DFT results

formula	symmetry	functional	reflectivity at 450 nm [%]	reflectivity at 550 nm [%]	reflectivity at 633 nm [%]	reflectivity at 650 nm [%]
In2Sr4Ba	R-3m, No. 166	r2SCAN	37	50	51	51
V5W4Zn	P4/mmm	r2SCAN	53	54	59	60